[LAK ΔSCF on r²SCAN geometries] amorphous In-Ga oxide (In:Ga = 1:5), O atom (neighbours Ga at 1.83 Å (which has 5 O), Ga at 2.00 Å (5 O), In at 2.08 Å (6 O); 2.41 Å from the defect) at interstitial H (charge -1; as H on metal; nearest metals Ga at 1.5 Å, Ga at 2.7 Å, Ga at 2.8 Å, Ga at 2.9 Å and Ga at 3.1 Å) (remark: not checked against measurements; a learned potential made the glass; usually not the lowest form at this charge; without the cell's charged background, about 0.2 eV higher per unit of positive charge): O 1s XPS binding energy shift vs. the mean over O atoms in the defect-free film = -0.15 eV
[r2SCAN meta-GGA] orthorhombic TiSi2 in Fddd, freestanding [001]-oriented nanowire, 0.43 nm in diameter,, bulk lattice parameters ordered a < b < c, periodic unit Ti3Si6 with 9 atoms (remark: not checked against measurements; partly reconstructed from the ideal cut; magnetic here, unlike the bulk, perhaps spuriously): energy per atom relative to the bulk crystal at 0 K = 1.487 eV atom⁻¹, effective surface energy γ_eff at 0 K (excess energy per nominal area) = 1.85 J/m²
[LAK on r²SCAN geometries] amorphous oxide of In and Ga in the atomic ratio 2:1, In atom (bonded to 5 O; to 6 O without the defect; 2.50 Å from the defect) at interstitial H (charge -1; as a hydroxyl; nearest metals In at 2.4 Å, In at 2.5 Å, In at 2.5 Å, In at 2.9 Å and Ga at 3.2 Å) (remark: such values missed their lab check, which had only other elements; a learned potential made the glass; it may ionize in a larger cell; metals trap two of the electrons, and in HSE06 such forms are almost never as stable as charge +1; includes a lasting rearrangement of the glass; the sign means little, as η is near 1): C_Q(¹¹⁵In) = 225 MHz
[PBEsol on HSE06 geometries] wurtzite GaN, In_{Ga}–B_{Ga} pair, charge +1, spin 1/2, about C1 symmetry, nucleus: B with 3 N at 1.51 to 1.54 Å, part of the defect, 2.78 Å from the atom with the most spin: a_iso(¹¹B) = 0.91 MHz, ¹¹B anisotropic hyperfine constant b (A∥ = a + 2b) = 0.41 MHz, ¹¹B quadrupolar coupling constant CQ = 3.40 MHz, spin density integrated over the atom's Voronoi cell = 0.000 electrons
[rev-vdW-DF2] Cu(CH3C(O)CHC(CH2)O)(ads) → Cu(ads) + CH3C(O)CHC(CH2)O(ads) on θ-CuAl2(101) (Al/Cu-terminated) (remark: this method missed its lab check; no saddle, as the path falls straight to the products): Ea along the proposed path (from the adsorbed reactant) = 0.18 eV
[harmonic transition-state theory on r²SCAN+rVV10//rev-vdW-DF2] elementary step N(CH3)2* → CH3NCH2* + H* on the Al-terminated (110) surface of Al3Ta at a preadsorbed Al coverage of 17.2 nm⁻², slab cell with a surface area of 1.4 nm² (remark: the same calculation in rev-vdW-DF2 missed its lab check on clean surfaces' barriers; the barrier may be too high, as the path starts above the reactants' lowest state; the saddle has no imaginary mode on a rigid slab): log10(kf/s⁻¹) at 200 °C = -6.1, log10(kf/s⁻¹) at 300 °C = -2.6, log10(kf/s⁻¹) at 400 °C = -0.1
[DD-PBE0 on HSE06 geometries] monoclinic ZnGaInO4 in P2/m, Os_{Ga} center, Ga and Zn ordered in rows, charge 0, spin 3/2, about Cs symmetry, nucleus: Zn with 4 O at 1.96 to 2.01 Å, 3.54 Å from the atom with the most spin, mean of 2 alike: spin density integrated over the atom's Voronoi cell = 0.008 electrons
[TASK on r²SCAN geometries] cubic SrTiO3 (Pm-3m) with a 12.5% Mo fraction on the Ti sublattice (2.1×10²¹ cm⁻³), neutral dopants on a regular lattice, r2SCAN cell of the dopant-free crystal, SOC off (remark: not checked against measurements; its carriers are neither clearly free nor bound): calculated mean energy of the majority-spin Mo d level in the gap relative to the VBM = 2.48 eV, calculated bottom of the majority-spin Mo d level in the gap, above the valence band edge = 2.02 eV, calculated top of the spin-majority Mo d states within the gap relative to the valence band maximum = 2.73 eV, percent occupancy of the majority-spin Mo d level in the forbidden gap = 63 %, fraction on Mo of the majority-spin Mo d level in the gap = 61 %
[r²SCAN on r²SCAN+rVV10 geometries] (110) surface of tungsten with a 2×1 superstructure of oxygen in threefold hollows at half-monolayer coverage, adsorbed product of the step H2O → OH* + H* (H2O dissociates at a bond to H), surface coverage 0.88 nm⁻² (remark: the product may have lower forms): work function after adsorption = 4.79 eV
[DFT (PBEsol)] Sn_3/F-TiN(111) (full F layer on the next N sites), most stable cluster geometry obtained, surface reaction not included (remark: the same calculation in r2SCAN+rVV10 missed its lab check; rests on an intact structure that is metastable against reacting with the surface; an idealized termination): Eb = [n E_adatom/slab − E_cluster/slab − (n − 1) E_slab]/n = 1.79 eV, energy cost of splitting off one atom as an isolated adatom = 3.02 eV
[LAK on r²SCAN geometries] amorphous indium gallium zinc oxide with an atomic ratio of In:Ga:Zn = 2:3:1, H atom (of a hydroxyl; nearest O at 1.017 and 1.59 Å; its O has Zn at 2.02 Å (which has 4 O), In at 2.19 Å (6 O), In at 2.25 Å (6 O)) at interstitial H (charge +1; as a hydroxyl; nearest metals Ga at 2.5 Å, In at 2.6 Å, Zn at 2.7 Å, In at 2.8 Å and Ga at 2.8 Å) (remark: such values missed their lab check, which had only other elements; a learned potential made the glass): C_Q (e²qQ/h) of ²H = 0.153 MHz, quadrupolar asymmetry = 0.07
[r²SCAN+rVV10] CaMgSi2O6 (amorphous), reaction Ca-O + NH3 → Ca-NH2 + H-O of one molecule with one Ca-O bond, at one 2.36 Å bond picked as typical, with the attacked Ca bonded to 6 O, and the leaving O to 1 Si, 1 Mg and 1 Ca at angles of 104° and 129° to the bond, with the molecule beside it, before it reacts (remark: a learned potential made the glass; other bonds change too): Bader effective charge of the Ca being attacked = 1.66 e, atoms-in-molecules (AIM) net charge of the leaving oxygen = -1.61 e, Bader charge on the N atom of the molecule = -1.38 e, AIM charge on the hydrogen atom being transferred = 0.39 e